crystal & symmetry & system & functional & remark & result \\
\hline
Al8 C3 N4 & R-3m & P_C (6-fold site), site fraction 1/9 & HSE06 hybrid DFT & - & mean density of states in a window of roughly ±0.4 eV centred on EF 0.100 states/eV per atom \\
L12 Ni3Fe & - & Al_Fe, site fraction 1/8 & r2SCAN+rVV10 & - & mean density of states in a window of roughly ±0.4 eV centred on EF 0.578 states/eV per atom; spin polarisation in the vicinity of the Fermi level -51.89 %; M_tot per cell 37.67 Bohr magnetons; highest spin magnetic moment among all atomic sites 3.199 Bohr magnetons \\
Ge4 Sn1 & C2/m & - & r2SCAN meta-GGA & doubtful & mean density of states in a window of roughly ±0.4 eV centred on EF 0.109 states/eV per atom \\
Sn2 Ti1 V5 & P-4m2 & neutral v_Sn, supercell size: 32 atoms & r2SCAN meta-GGA & - & mean density of states in a window of roughly ±0.4 eV centred on EF 1.077 states/eV per atom \\
Ag1 Ca6 Ga5 & Cmmm & - & r2SCAN meta-GGA & - & mean density of states in a window of roughly ±0.4 eV centred on EF 0.461 states/eV per atom \\
L12 Pt3In & - & - & LAK & - & mean density of states in a window of roughly ±0.4 eV centred on EF 0.671 states/eV per atom \\
Ba1 O3 Rh1 Sr1 & C2/m & - & GGA-PBEsol & - & mean density of states in a window of roughly ±0.4 eV centred on EF 0.380 states/eV per atom \\
Ba2CuGeSi2 & Fmmm & neutral Ge vacancy, 24-atom cell & r2SCAN+SOC & - & mean density of states in a window of roughly ±0.4 eV centred on EF 0.382 states/eV per atom \\
C5 Ti3 Zr2 & Immm & Sc_Ti (site 2 of 2), site fraction 1/15 & HSE06 hybrid DFT & - & mean density of states in a window of roughly ±0.4 eV centred on EF 0.118 states/eV per atom \\
dicalcium cuprate & Immm & Y_Ca, site fraction 1/10 & GGA-PBEsol & - & mean density of states in a window of roughly ±0.4 eV centred on EF 0.174 states/eV per atom \\
Nb14 W1 Zn1 & P4/mmm & neutral V_Nb (site 4 of 5), supercell size: 32 atoms & HSE06 hybrid DFT & - & mean density of states in a window of roughly ±0.4 eV centred on EF 0.905 states/eV per atom \\
Rh2 Ta1 & P63/mmc & neutral V_Rh (14-fold site), supercell size: 36 atoms & r2SCAN meta-GGA & - & mean density of states in a window of roughly ±0.4 eV centred on EF 0.637 states/eV per atom \\